DFT results

[HSE06] Mg-Ag-Ga compound Mg6AgGa2 (space group P-62m): calculated band gap = 0.00 eV
[OFR2] HfZrTi2Pd4Cu4Ga4 (space group I-42m): calculated band gap = 0.00 eV
[optB88-vdW] ordered InAs0.2Sb0.8 (space group R3m), under biaxial strain of +1.5% in the (0001) plane: calculated band gap = 0.00 eV
[HSE06] yttrium chromium boride Y2Cr2B3 (space group C2/m): calculated band gap = 0.00 eV
[mBEEF] Cd-Zr-Cu compound CdZrCu4 (space group F-43m): calculated band gap = 0.00 eV
[LAK] barium platinum nickel sulfide Ba2PtNiS6 (space group Fm-3m), external pressure of 2 GPa: calculated band gap = 0.00 eV
[r2SCAN0] C3Ge2Si2Sn (space group P1), under biaxial strain of -1.2% in the (001) plane: calculated band gap = 1.42 eV
[PBEsol+SOC] H8Ni3O12P2 (space group P21/c): calculated band gap = 1.03 eV
[LAK] In3LaPd2RhY2 (space group Amm2): calculated band gap = 0.00 eV
[N12] Ni-Pb compound Ni3Pb4 (space group C2/m): calculated band gap = 0.00 eV
[r2SCAN] Re-Pd-Au compound RePd6Au2 (space group C2/m), under biaxial strain of +0.5% in the (010) plane: calculated band gap = 0.00 eV
[HSE06] Sn3Si2C3 (space group Fmm2): calculated band gap = 0.00 eV
[GW (G₀W₀@r2SCAN)] HfSeTe (space group I212121): calculated band gap = 2.51 eV
[HSE06] Sc-Ni-Cu compound Sc2NiCu2 (space group I4/mmm): calculated band gap = 0.00 eV
[B3LYP] Be2Mg3Se2Te3 (space group R3m), (0001)-plane biaxial strain: +2%, cell clamped out of plane: calculated band gap = 2.75 eV
[PBEsol] V-Pd compound VPd3 (space group Pm-3m), magnetic configuration: parallel: calculated band gap = 0.00 eV